When the (101) facet of Sr5Mg4Zn [P4/mmm, tetragonal] (15.9-Å-thick slab) is calculated with BEEF-vdW (remark: doubtful: it includes the strain energy of another functional's geometry), the surface energy is 0.6 J/m2.

We ran HSE06 on the (10-10) facet of Ga6P5As [P31m, trigonal] (5.8-Å-thick slab) and found that its surface energy is 0.8 J/m2.

When the (11-20) surface of Sr3Ni3Ga4 [R3m] (15.4 Å film) is calculated with HSE06 (remark: doubtful: it includes the strain energy of another functional's geometry), the surface energy is 1.0 J/m2.

We ran r²SCAN+rVV10 on the (100) facet of CrIr2Rh [I-4m2, tetragonal] (7.5-Å-thick slab) (remark: doubtful: it includes the strain energy of another functional's geometry) and found that its surface energy is 3.2 J/m2.

When the (10-10) facet of Sc2Ni3Si [P63/mmc, hexagonal] (4.3-Å-thick slab) is calculated with r²SCAN+rVV10, the surface energy is 2.1 J/m2.

We ran r²SCAN+SOC on the (100) surface of HfTaAu [P4/nmm] (5.1 Å film) (remark: doubtful: it includes the strain energy of another functional's geometry) and found that its surface energy is 2.3 J/m2.

We ran r²SCAN on the (010) surface of Zr2VCN2 [Imm2] (9.0 Å film) (remark: doubtful: it includes the strain energy of another functional's geometry) and found that its surface energy is 1.3 J/m2.

When the (100) facet of MnFe3Ni [I4mm, tetragonal] (9.7-Å-thick slab) is calculated with r²SCAN, the surface energy is 2.2 J/m2.

We ran PBEsol on the (010) facet of PbCdOCl2 [P21/c, monoclinic] (18.1-Å-thick slab) and found that its surface energy is 0.2 J/m2.

We ran PBEsol on the (100) facet of Pt5Sn [Cmmm, orthorhombic] (10.0-Å-thick slab) and found that its surface energy is 1.8 J/m2.

We ran HISS on the (110) facet of Ti4AuIn3 [P4/mmm, tetragonal] (8.3-Å-thick slab) (remark: doubtful: it includes the strain energy of another functional's geometry) and found that its surface energy is 1.5 J/m2.

We ran PBEsol on the (100) surface of LaRuNAs [P4/nmm] (4.0 Å film) and found that its surface energy is 1.2 J/m2.